Calculated properties

Compound, Case, Theory, Remark, Result
interstitial hydrogen just below the molybdenum (100) surface, "15.1 H/nm² adlayer (12 per cell), weakest-bound atom placed in its most stable position 2.15 to 4.3 Å beneath the surface, all others adsorbed", rev-vdW-DF2, -, "H vib. freq. (fixed host, min. of 3 modes) 1035 cm^-1; H vibrational frequency (second highest of three modes, frozen lattice) 1421 cm^-1; H local vibrational mode (LVM) frequency, highest of three, host frozen 1571 cm^-1"
transition state for diffusion of H into the N-terminated ε-TaN(10-11) surface, "θ_H = 1.2 atoms/nm², between the lowest energy minima in the depth ranges 0–2.15 Å and 2.15–4.3 Å", rev-vdW-DF2, "rough, as the saddle is mainly a motion of other atoms; the saddle leads to a state with a displaced host atom", "ν⊥(H) (lower of two modes perpendicular to the path, fixed host) 751 cm^-1; frequency ν of the stiffer of the two H vibrations perpendicular to the diffusion path, host held fixed 1495 cm^-1"
transition state for diffusion of H into the Mo/Si-terminated tetragonal MoSi2(110) surface, "9.3 hydrogen atoms per square nanometre adsorbed (5 per cell), the most weakly bound one between its most stable site up to 2.15 Å deep and its most stable site 2.15 to 4.3 Å deep, the others staying on the surface", rev-vdW-DF2, -, "ν⊥(H) (lower of two modes perpendicular to the path, fixed host) 1580 cm^-1; frequency ν of the stiffer of the two H vibrations perpendicular to the diffusion path, host held fixed 1817 cm^-1"
interstitial hydrogen just below the rhodium (100) surface, "15.5 H/nm² adlayer (9 per cell), weakest-bound atom placed in its most stable position 2.15 to 4.3 Å beneath the surface, all others adsorbed", rev-vdW-DF2, -, "H vib. freq. (fixed host, min. of 3 modes) 604 cm^-1; H vibrational frequency (second highest of three modes, frozen lattice) 630 cm^-1; H local vibrational mode (LVM) frequency, highest of three, host frozen 638 cm^-1"